Calculated properties

At the TASK level, amorphous In-Al-O (In:Al = 2:1) (remark: a learned potential made the glass; not checked against measurements) shows an average electron effective mass of 0.327 m₀.
At the r²SCAN level, the bcc W(110)/W(110) interface with 45.8 × 10¹⁴ O atoms/cm² between the two sides (stack given from the bottom upwards, close-packed rows aligned) (remark: an idealized interface; a lower structure may exist) shows an average QTAIM (Bader) charge of the interlayer O atoms of -1.06 e and a smallest distance between an oxygen atom and any tungsten atom of 1.67 angstrom.
At the detailed balance with unit sticking on rev-vdW-DF2 level, Al(acac)Cl2 adsorbed on Al/Sc-terminated Al3Sc(111) (acac: acetylacetonate) (remark: this method missed its lab check on binding energies) shows a lg(k_des/s⁻¹) at T = 200 °C of -0.7, a lg(k_des/s⁻¹) at T = 300 °C of 2.8 and a lg(k_des/s⁻¹) at T = 400 °C of 5.1.
According to ωB97M-V//ωB97X-D3(BJ), the electron-impact fragmentation of CF3CN gas into the anion CF3C⁻ and the atomic cation N⁺ (parent molecule: trifluoroacetonitrile) (remark: not checked against measurements) has a thermochemical reaction threshold ΔE(0 K) of 21.20 eV.
According to rev-vdW-DF2, the reaction Ti(CH3)2Cp2* + H* → Ti(CH3)Cp2* + CH4* on Al-terminated Al3Ti(110) has a stretched Ti-C bond length in the TS geometry (bond breaking) of 2.42 angstrom, a C-H bond length in the transition state (forming bond) of 1.61 angstrom, an imaginary frequency of the transition state (magnitude, rigid slab) of 1316 cm^-1, a q_ads(TS), net Bader charge of -0.86 e and an E_ZPE(TS) − E_ZPE(IS) of -0.08 eV.
At the ωB97M-V without VV10//ωB97X-D3(BJ) level, gaseous CrO2(NH2)2 (name: diamidodioxochromium) (remark: a structure keeps a stray imaginary mode) shows a permanent dipole moment of 2.50 D.
According to rev-vdW-DF2//r²SCAN+rVV10, ZrCl4 adsorbed on a full inhibitor layer of (dimethylamino)trimethylsilane (bound by SiMe3(NMe2) + H* → SiC3H9* + C2H7N; 2.8 per nm²) on a-SiO2 with an OH site density of 4.1 sites/nm² (surface cell area 1.45 nm²) (remark: not checked against measurements; one patch of a glass that a learned potential made; the slab has a lower form) has an adsorption energy of the intact molecule, negative when bound of -0.43 eV.
According to RPBE on rescaled r²SCAN geometries, the neutral V_Mo defect in MoC (molybdenum monocarbide) in P-6m2 (Δμ_Mo = 0 relative to the pure element) (remark: not checked against measurements) has an energy of formation of 5.55 eV.
According to r²SCAN+rVV10, a surface O atom (bonded to H and 3 Hf; 3.4 Å below the adsorbate-free surface's top heavy atom) beside reacted acetic acid (split into C2H3O2 (on Hf) and H (on O)) on amorphous HfO2 bearing 6.7 fluorine atoms per square nanometer (at a coverage of 0.84/nm²) (remark: one small patch, and a learned potential made the glass; the surface is metastable, as it has a lower form; other products may be lower) has a d(O–H) of 0.97 angstrom, an O-Hf bond length (min) of 2.17 angstrom and a largest bonded O–Hf distance of 2.38 angstrom.
At the B2GP-PLYP-D3(BJ)//ωB97X-D3(BJ) level, the gas-phase ion-pair formation e⁻ + SiMeF → SiF⁺ + CH3⁻ + e⁻ (remark: not checked against measurements) shows a thermochemical reaction threshold ΔE(0 K) of 10.50 eV.
As measured, TaN (phase not stated) has a formation enthalpy of -58.2 kcal/mol (298 K). According to RPBE on r²SCAN geometries, TaN in P-6m2 has a formation energy of -0.94 eV per atom.
According to optB88-vdW//rev-vdW-DF2, MoBr4 bound to the silicon-terminated (10-11) face of hexagonal-phase MoSi2 (remark: the same calculation in rev-vdW-DF2 missed its lab check on binding energies; the surface itself rearranges) has a harmonic free energy of adsorption at 10 Pa and 200 °C of -1.61 eV, a harmonic free energy of adsorption at 10 Pa and 300 °C of -1.31 eV and a harmonic free energy of adsorption at 10 Pa and 400 °C of -1.02 eV.
According to r²SCAN, 4H-SiC (P63mc) with Al on 6.25% of the C sites (3.0×10²¹ cm⁻³) (periodic array of neutral dopants, site beside 4 Si (hexagonal), at the undoped r2SCAN lattice, site symmetry 3m, no spin-orbit coupling) (remark: not checked against measurements; another form is close in energy, and other methods may prefer it) has a net magnetisation per impurity atom of 0.15 μ_B, a μ(Al) of 0.03 μ_B and a spin moment on the atoms adjacent to Al of 0.04 μ_B.
At the r²SCAN + Boltzmann transport with a constant relaxation time level, B19 WIr in Pmma (r2SCAN structure, axes b < a < c) (remark: this method missed its lab check on Hall coefficients for a constant mean free path) shows a 295 K ordinary Hall coeff. (low field, B along a, − for electrons, + for holes) of 2.18 ×10⁻¹⁰ m³/C, an ordinary RH (B ∥ b, B → 0, 295 K) of 2.73 ×10⁻¹⁰ m³/C, a low-field ordinary Hall coeff. (295 K, B ∥ c, n-type negative) of 1.22 ×10⁻¹⁰ m³/C and an ordinary Hall effect (OHE) coefficient averaged over orientations at 295 K (weak field, negative for electrons) of 2.04 ×10⁻¹⁰ m³/C.
At the r²SCAN-D4//ωB97X-D3(BJ) level, the gas-phase ion-pair formation e⁻ + dmbd → CH3C(CH2)C(CH2)2⁺ + H⁻ + e⁻ (parent molecule: 2,3-dimethyl-1,3-butadiene) (remark: not checked against measurements) shows a thermochemical reaction threshold ΔE(0 K) of 10.87 eV.
At the rev-vdW-DF2 on r²SCAN+rVV10 geometries level, single Zr atom on free-standing graphene with a C monovacancy whose 3 edge atoms are substituted by N (remark: not checked against measurements; leaving the opening costs more) shows an out-of-plane migration barrier through the layer from the landing site of 1.83 eV.